crystal & case & method & remark & quadrupole coupling C_Q of ⁷¹Ga [MHz] \\
\hline
a-InGaZnO$_4$ (low density, 5.24 g/cc) & Ga atom (bonded to 4 O; 3.09 Å from the defect) at interstitial H (charge -1; as H on metal; nearest metals In at 1.9 Å, In at 2.1 Å, Ga at 3.1 Å, Ga at 3.1 Å and Zn at 3.4 Å) & LAK on r2SCAN geometries & such values missed their lab check; a learned potential made the glass; usually not the lowest form at this charge & 15.3 \\